DFT results

polar orthorhombic (Pca21) Hf0.5Zr0.5O2 with Gd on 6.25% of the cation sites and compensating vacancies on 1.56% of the O sites, single-domain (001) epitaxial film at -3% in-plane biaxial strain, single Hf15Zr15Gd2O63 SQS, 1 ∥ long axis, 3 ∥ polarization defined relative to the fluorite phase by r2SCAN+rVV10 (remark: not checked against measurements; functionals disagree widely) → piezoelectric constant e33 -0.82 C/m²
electron-induced loss of a singly charged fluorine cation from gas-phase HfF(NH2) leaving neutral Hf(NH2) and 2 free electrons by CCSD(T)//ωB97X-D3(BJ) (remark: not checked against measurements; the spin-orbit correction may lower a closed shell slightly too much) → thermochemical threshold energy at 0 K 24.25 eV
a-InGaZnO4 (low density, 4.75 g/cc), O atom (bonded to 3 In and 1 Zn; 2.64 Å from the defect) at an O vacancy holding one H (charge +1; as H on metal; the missing O was bonded to 3 In; nearest metals In at 2.0 Å, In at 2.2 Å, In at 2.3 Å, Ga at 3.2 Å and Zn at 3.6 Å) by DFT-r2SCAN (remark: such values missed their lab check; a learned potential made the glass) → quadrupole coupling C_Q of ¹⁷O -1.89 MHz, field-gradient asymmetry η 0.87
the reaction Ti(CH3)Cl3* + H* → Ti(CH3)Cl2* + HCl* on Al-terminated γ-TiAl(110) by optB88-vdW//rev-vdW-DF2 (remark: this method puts whole depositions too far uphill) → reaction energy (each species adsorbed separately) 2.16 eV
amorphous SiO2 with 4.1 OH per nm², band of the symmetric C-H stretch of CH2 bonded to C and Si (mixed with the symmetric C-H stretch of CH2 bonded to two C; one mode per cell) at the reacting site after the step O-H* + Si(nPr)Cl3 → O-Si(nPr)Cl2* + HCl, 1.5 nm² cell by DFT-PBEsol (remark: not checked against measurements; one small patch, and a learned potential made the glass; the product may have lower forms) → infrared intensity (per cell, field normal to the surface) 0.3 km/mol
substitutional Al at the N site in an amorphous HfO2 stack between TiN(001) electrodes, 2.6 Å from the outermost electrode plane at interface 1, site bonded to 5 Ti, 8.6×10¹³ cm⁻² by DFT-PBEsol (remark: one site in one model; the defect moves or rebonds away from this site; includes a wider rearrangement of the stack; only its sign was checked against measurements) → shift of the electron barrier (positive if the effective work function rises) -0.09 eV
p(2×2) buckled-dimer reconstruction of clean Si(100), gain peak (mostly the antisymmetric C-H stretch of CH3 bonded to C; the lower in wavenumber of 2 such) in the infrared difference spectrum (after less before, reacting groups only, field normal to the surface, 20 cm-1 line width) of the step Hf(NEtMe)4 → Hf(NEtMe)3* + NEtMe*, 1.2 nm² surface cell by r2SCAN+rVV10 (remark: not checked against measurements; this method's intensities are noisy on Si and Ge, and weak ones by twofold or more; the product may have lower forms) → infrared intensity gained (per cell, as that of one line of the same height) 12 km/mol
β-Sn symmetric tilt GB (rotation axis [010], GB plane (102)) by RPBE (remark: not checked against measurements; a lower structure may exist; may depend on the cell's size) → work of separation 0.39 J/m²
reaction Ru(tmm)(CO)3* + O* → Ru(CH2C(CH)CH2)(CO)3* + OH* on Ru(0001), tmm: trimethylenemethane by optB88-vdW//rev-vdW-DF2 (remark: this method puts whole depositions too far uphill; a ligand is bound by another atom than usual) → reaction energy (each species adsorbed separately) -0.06 eV
non-crystalline In–Ga–Zn oxide with [In]:[Ga]:[Zn] = 1:1:2, O atom (bonded to 2 In and 2 Zn; 3.64 Å from the defect) at an O vacancy (charge 0; the missing O was bonded to 1 In and 3 Zn; nearest metals In at 1.6 Å, Zn at 1.8 Å, Zn at 2.3 Å, Zn at 2.4 Å and Ga at 3.6 Å) by LAK on r2SCAN geometries (remark: such values missed their lab check; a learned potential made the glass) → quadrupole coupling C_Q of ¹⁷O -3.23 MHz
non-crystalline Si3N4 with areal densities of 4.3 F and 4.3 NH per square nanometre, reaction RuO4 → RuO4* (in which the surface's N-Si bond parts), surface cell area 1.16 nm² by r2SCAN+rVV10 (remark: its edge-sharing tetrahedra may be unusually reactive; one patch of a glass that a learned potential made; the slab has a lower form) → length of the new O-Si bond in the product 1.66 Å
cubic gallium monophosphide in F-43m, #216, slip by 1/6[11-2] on the (111) plane, glide set, 3% compressive strain normal to the slip plane, including the work done against the constant normal stress by DFT-r2SCAN (remark: not checked against measurements) → unstable stacking fault energy (relaxed only along the normal) 1582 mJ/m², fraction of the slip at the energy's maximum (relaxed only along the normal) 0.5, greatest restoring stress (relaxed only along the normal) 23.31 GPa, fault energy after the whole slip (relaxed only along the normal) 69.8 mJ/m²
a 5-atom Pt cluster on Cu(100), lowest form found, unreacted with the surface by DFT-PBEsol (remark: the same calculation in r2SCAN+rVV10 missed its lab check; a larger cell may hold a lower, longer shape) → binding energy per atom against isolated adatoms (positive if bound) 0.41 eV, energy to detach one atom as an isolated adatom 0.74 eV, energy per atom relative to the bulk metal 0.42 eV, energy to split into adsorbed clusters of 3 and 2 atoms 0.67 eV
a shorted capacitor of tetragonal (P4mm) PbTiO3 (001) between Pt(001) electrodes, 17 cation planes thick, ending in PbO, fcc Pt strained to fit the film, single domain, with Ba in place of all the outermost cations at its top interface by RPBE on r2SCAN+rVV10 geometries (remark: not checked against measurements; carriers spilled into the film in r2SCAN+rVV10, so barriers and fields reflect a pinned band edge, not the interface; an interface reacted; such voltages were far off in lab checks, mostly with the wrong sign) → built-in voltage (top electron barrier minus bottom, at zero displacement field) -0.37 V
fluorinated β-Ga2O3(010) with 11.6 F/nm², reaction Ga* + THF(g) → Ga(THF)* at a top Ga atom (originally bonded to 3 F and 2 O), 1.37 nm² supercell by rev-vdW-DF2//r2SCAN+rVV10 (remark: not checked against measurements; the surface is metastable, as it has a lower form) → reaction energy of the ligand's uptake -1.58 eV
gas-phase ion-pair formation e⁻ + GaMe(CF3) → GaMe⁺ + CF3⁻ + e⁻ by CCSD(T)//ωB97X-D3(BJ) (remark: not checked against measurements) → thermochemical threshold energy at 0 K 7.52 eV
trigonal Ni2Al3 in P-3m1, #164, O hopping between interstitial positions by PBEsol on rescaled r2SCAN geometries (remark: not checked against measurements; a lower path may have been missed; reaching this path from the most stable site may cost more) → migration barrier for diffusion within the (001) plane (without zero-point energy) 0.84 eV, migration barrier for diffusion within the (001) plane (with zero-point energy from r2SCAN) 0.84 eV
3C-carborundum, Ag on the C site, charge state +3, free-carrier scattering neglected by HSE06 (partly with r2SCAN force constants) + T-matrix and Boltzmann transport (remark: the same calculation in r2SCAN missed its lab check on dopants that give free carriers; the defect's scattering is probably a little low; from a small supercell, whose images affect the defect strongly) → lattice thermal conductivity at 300 K (1e17 defects/cm³) 522 W/(m K), lattice thermal conductivity at 300 K (1e18 defects/cm³) 489 W/(m K), lattice thermal conductivity at 300 K (1e19 defects/cm³) 391 W/(m K), lattice thermal conductivity at 300 K (1e20 defects/cm³) 173 W/(m K)
NiH(tmeda)Cl adsorbed on Al/Ni-terminated NiAl(110), tmeda: tetramethylethylenediamine by rev-vdW-DF2 (remark: this method missed its lab check) → formation energy (against Ni(s), CH4(g), NH3(g), HCl(g) and H2(g)) 3.13 eV
an O vacancy in amorphous In-Zn oxide (In:Zn = 1:3), 153-atom sample no. 4 by HSE06 (relaxed in HSE06) (remark: a learned potential made the glass; not checked against measurements; the RPA puts such levels lower in energy) → transition level below conduction band (+2/0, between each charge's most stable site) -0.23 eV
Sn replacing Si at the (011) twin boundary in C54-phase TiSi2, areal solute density 1/1.13 nm⁻², indices referred to a cell with a < b < c by DFT-r2SCAN (remark: not checked against measurements) → segregation energy from a substitutional site in bulk TiSi2 (negative if bound) (most stable site) -0.11 eV
monoclinic ZrO2 in P21/c, vacancy of O next to interstitial H, in its lowest form at each charge by DD-r2SCAN (remark: the supercell may bias an open shell's anisotropy; not checked against measurements) → lowest principal value of the elastic dipole (positive if it expands the crystal) (charge -2, Fermi level at the valence band top) -3.4 eV, middle principal value of the elastic dipole (positive if it expands the crystal) (charge -2, Fermi level at the valence band top) 2.6 eV, highest principal value of the elastic dipole (positive if it expands the crystal) (charge -2, Fermi level at the valence band top) 12.7 eV
substitutional N on the O site in amorphous In-Zn-O (In:Zn = 1:1), averaged over sites, Fermi level at EC, chemical potentials from ½N2 and ½O2 by DD-PBE0 (remark: a learned potential made the glass; not checked against measurements, and a related check on crystals missed) → formation energy (charge +1) 5.45 eV, formation energy (charge -1) 3.95 eV
hexagonal lanthanum sesquioxide, O self-interstitial, charge +1, spin 1/2, about Ci symmetry, nucleus: La with 7 O at 2.28 to 2.73 Å, 2.55 Å from the atom with the most spin, mean of 2 alike by PBEsol on HSE06 geometries (remark: this charge is never the stable one) → net spin on the atom (in its Voronoi cell) 0.011 electrons
Y3Os in Pnma, r2SCAN structure, axes c < a < b by LAK → ballistic conductance per area (across the (001) plane) 0.242 ×10¹⁵ S/m², ballistic conductance per area (across the (100) plane) 0.206 ×10¹⁵ S/m², ballistic conductance per area (across the (010) plane) 0.231 ×10¹⁵ S/m², ballistic conductance per area (across the (110) plane) 0.218 ×10¹⁵ S/m², ballistic conductance per area (across the (101) plane) 0.230 ×10¹⁵ S/m², ballistic conductance per area (across the (011) plane) 0.235 ×10¹⁵ S/m²
amorphous Al2O3 with 7.2 OH per nm², tricarbonyl(cycloheptatriene)molybdenum adsorbed on a full inhibitor layer of ethanol (bound by EtOH + OH* → C2H5O* + H2O; 5.4 per nm²), 1.11 nm² cell by r2SCAN+rVV10 (remark: not checked against measurements; one patch of a glass that a learned potential made; the slab has a lower form) → molecular adsorption energy (negative if bound) -0.68 eV
the reaction CH3CH* → CH3* + CH* on Ni/Si-terminated NiSi(111) by harmonic transition-state theory on rev-vdW-DF2 (remark: this method missed its lab check on barriers) → log10 of the forward rate constant in s⁻¹ (200 °C) -7.3, log10 of the forward rate constant in s⁻¹ (300 °C) -3.8, log10 of the forward rate constant in s⁻¹ (400 °C) -1.3, log10 of the backward rate constant in s⁻¹ (300 °C, per site at unit coverages) -8.7
dissociative electron attachment to gas-phase ZrF2(OH)2 forming OH⁻ and ZrF2(OH) by PBE0-D3(BJ)//ωB97X-D3(BJ) (remark: not checked against measurements) → thermochemical threshold energy at 0 K 3.76 eV
monoclinic (P21/c) Hf0.5Zr0.5O2 with In on 12.5% of the cation sites and compensating vacancies on 3.12% of the O sites, stress-free, one quasi-random Hf14Zr14In4O62 cell by r2SCAN+rVV10 (remark: not checked against measurements) → Hill bulk modulus 197 GPa, Hill shear modulus 89 GPa
elementary step Mo(NH)Cl2* → MoNCl2* + H* on β-Mo2N(001) (Mo/N termination) by r2SCAN+rVV10//rev-vdW-DF2 (remark: the same calculation in rev-vdW-DF2 missed its lab check; the barrier may be too low, as DFT didn't follow the whole path) → activation barrier from the adsorbed reactant 0.90 eV
the product complex of the gas-phase ligand exchange SnCl4 + AlH3 → SnHCl3 + AlH2Cl, singlet by ωB97X-D3(BJ) → entropy at 298 K and 1 bar relative to the separated reactants -122.1 J/(mol K), Cl-Al distance (additional bond between the two reactants) 2.39 Å, Cl-Al Mayer bond order (additional bond between the two reactants) 0.50, total Hirshfeld charge on the first reactant's atoms -0.01 e
polar orthorhombic (Pca21) HfO2 with Y on 6.25% of the cation sites, Ti on 3.12% of the cation sites and compensating vacancies on 1.56% of the O sites, stress-free, one quasi-random Hf29Y2TiO63 cell by r2SCAN+rVV10 → effective coordination number of Y 6.8, mean bond length of Y 2.266 Å, effective coordination number of Hf 6.7, mean bond length of Hf 2.129 Å, effective coordination number of Ti 5.7, mean bond length of Ti 1.987 Å